Computed values

Calculations on Pb₄CGe₃ [P4̄m2] ((001)-plane biaxial strain: -1.5%) with r²SCAN (remark: without LO-TO splitting) yield a top optical phonon of 395 cm-1.
Calculations on Hf₃S₃SeTe₂ [P31m] with LDA yield an energy of formation of -1.33 eV/atom.
Calculations on Ba₂CrSbO₆ [Fm3̄m] with HISS (remark: doubtful) yield a hole mass (harmonic mean over directions) of 2.808 m_e.
With r²SCAN, we obtain for BaZrAsPO₈ [Cm] ((001)-plane biaxial strain: -0.8%) a calculated smallest direct gap of 4.811 eV.
Calculations on Fe₃GaN [Pm3̄m] with SCAN yield a calculated band gap of 0.00 eV.
Calculations on Hg₃SnSeTe₃ [P4/mmm] (lattice parameters set to Pb₃SnSeTe₃ values) with PBEsol yield a density of states within about 0.2 eV of the Fermi level of 0.560 states/eV per atom.
With vdW-DF-cx, we obtain for HfTiHg [P4/nmm] (remark: doubtful: it includes the strain energy of another functional's geometry) an energy of formation of -0.19 eV/atom.
With MACE-MPA-0 (machine-learned potential), we obtain for AlSnSe₂ [I4/mcm] a shear modulus (Hill average) of 21.89 GPa, a Young's modulus (Hill average) of 53.86 GPa, an elastic constant C11 of 69.84 GPa, an elastic constant C12 of 30.36 GPa, an elastic constant C13 of 4.79 GPa and an elastic constant C33 of 80.48 GPa.
Calculations on Mg₂ZnAs₂ [P3m1] with HISS+SOC yield a calculated smallest direct gap of 1.706 eV.
Calculations on In₂SbSe [P4/mmm] with r²SCAN yield a density of states within about 0.2 eV of the Fermi level of 0.305 states/eV per atom.
Calculations on BaAu₂PbTe₄ [I222] with PET-MAD-S 1.6 (machine-learned potential) (remark: without LO-TO splitting) yield a top optical phonon of 176 cm-1.
With LDA, we obtain for MgCd₂Zn₃Te₆ [Cm] a calculated band gap of 0.74 eV.
Calculations on Pt₇Ni₂ [P3̄1m] with PBEsol yield a net moment of 0.36 μB/atom.
With CAM-B3LYP, we obtain for CdZn₃Te₄ [P4̄m2] (+1.6% biaxial (001) strain at constant perpendicular cell length) a calculated band gap of 4.20 eV.
With r2SCAN+rVV10, we obtain for Cd₆SSe₄Te [P3m1] a volume of 28.8 Å³/atom.
Calculations on Ti3Nb3Au2 [R32] with rev-vdW-DF2 yield a density of states within about 0.2 eV of the Fermi level of 0.671 states/eV per atom.